DFT results

Si-terminated HfSi(210) slab with CO2 adsorbed (bulk axes b < c < a); detailed balance with unit sticking on RPBE//rev-vdW-DF2 (remark: the same calculation in rev-vdW-DF2 missed its lab check on binding energies); log10 k_des(200 °C) in s⁻¹: 10.5; log10 k_des(300 °C) in s⁻¹: 11.5; log10 k_des(400 °C) in s⁻¹: 12.2